First-principles data

CdZn4Se5 (P3m1) was studied in r2SCAN shifted to the HSE06 gap, where its RI (long-wavelength limit) equals 2.46, its electronic part of the relative permittivity (ε_el) equals 6.07, its refractive index at a wavelength of 589 nm equals 2.68, its birefringence Δn at long wavelengths equals 0.038, its double refraction for 589 nm light equals 0.060 and its direct optical absorption onset E_onset at 1 μm⁻¹ equals 2.01 eV.

Within r2SCAN+rVV10, tetragonal ReRb2I2Br4 (#87) is found to have a mean Re spin magnetic moment including the spin polarization it induces of 3 μ_B.

rhombohedral MoV8Hf3 (#160) was studied in r2SCAN, where its Hf 5d orbital occupancy per atom equals 3.1, its mean energy of the filled hafnium 5d states measured from the Fermi level equals -1.30 eV, its V 3d orbital occupancy per atom equals 4.0, its mean energy of the filled vanadium 3d states measured from the Fermi level equals -1.12 eV, its Mo 4d orbital occupancy per atom equals 5.3 and its mean energy of the filled molybdenum 4d states measured from the Fermi level equals -1.53 eV.

orthorhombic Sn4InSe5 (#71) was studied in r2SCAN+rVV10, where its 400–700 nm absorption cross section per volume of a sphere in water in the small-particle limit equals 9.2 μm²/μm³ and its 700–1350 nm absorption cross section per volume of a sphere in water in the small-particle limit equals 3.3 μm²/μm³.

CrSnSe2 (R-3m) was studied in r2SCAN, where its unsigned on-site spin magnetic moment (Cr, w/ SOC) equals 2.78 μ_B.

trigonal Ru3ZrSc2 (#164) was studied in r2SCAN, where its ε_2^inter(3 eV) equals 15 and its ε_2^inter(5 eV) equals 12.

Within r2SCAN+rVV10, orthorhombic La4Sb2TeS (#74) is found to have an ε_2^inter(0.5 eV) of 13, an ε_2^inter(0.75 eV) of 4.4, an ε_2^inter(1 eV) of 1.9, an ε_2^inter(1.25 eV) of 1.1, an ε_2^inter(1.5 eV) of 1.5 and an ε_2^inter(2 eV) of 5.4.

monoclinic Nb3Rb2Br9 (#12) was studied in r2SCAN+rVV10, where its nearest-neighbour bond length d(Nb–Br) equals 2.60 Å and its nearest-neighbour bond length d(Rb–Br) equals 3.30 Å.

orthorhombic Zr2MgO5 (#63) was studied in GW (G₀W₀@r2SCAN), where its calculated electronic band gap equals 6.89 eV.

V2CoRh (P4/mmm) was studied in r2SCAN, where its formation energy equals -0.21 eV atom⁻¹.

orthorhombic Tl3RbI4 (#65) was studied in r2SCAN + SOC, where its r2SCAN gap with SOC equals 2.16 eV.

Within r2SCAN, monoclinic Zr3Cu2Tl2S8 (#12) is found to have an EFG tensor eigenvalue V_zz for Tl of -4.85 ×10²¹ V/m², an electric field gradient asymmetry η at the thallium nucleus of 0.28, an EFG tensor eigenvalue V_zz for Cu of 0.36 ×10²¹ V/m², an electric field gradient asymmetry η at the copper nucleus of 0.70, a Cu NQCC (absolute value) of 1.91 MHz and a highest Cu NQR frequency of 1.03 MHz.